Computed values

1. TiNbB4 in Pmma, #51, 2 + 2 superlattice: r²SCAN resistivity ρ at 300 K 9.0 μΩ cm
2. Sc2AsTe in R-3m, #166: PBEsol resistivity ρ at 300 K 22.4 μΩ cm
3. W4Mo3 in R-3m, #166: PBEsol resistivity ρ at 300 K 5.8 μΩ cm
4. ZrV4Mo3 in P4/mmm, #123: r²SCAN (remark: doubtful) resistivity ρ at 300 K 33.6 μΩ cm
5. Ca2AgAl7 in P-4m2, on the lattice of La2AgAl7: r²SCAN resistivity ρ at 300 K 19.6 μΩ cm
6. Ti3AuN in P63/mmc: PBEsol resistivity ρ at 300 K 54.7 μΩ cm
7. WNi3 in P63/mmc, #194, on the lattice of WIr3: r²SCAN resistivity ρ at 300 K 75.5 μΩ cm
8. TaNb in P21/m, #11: r²SCAN resistivity ρ at 300 K 22.9 μΩ cm [experiment: Nb0.5Ta0.5 (alloy, Im-3m): resistivity = 16.66 μΩ cm (300 K, drawn wire)]
9. Mg3Pt2Ag in P4/mmm, #123: PBEsol resistivity ρ at 300 K 4.2 μΩ cm
10. Lu3GeS2 in P-3m1, #164: r²SCAN resistivity ρ at 300 K 31.8 μΩ cm
11. LaCo2GeSi in I4mm, #107: PBEsol resistivity ρ at 300 K 19.2 μΩ cm
12. HfNb3N4 in Pmm2, #25: r²SCAN resistivity ρ at 300 K 40.3 μΩ cm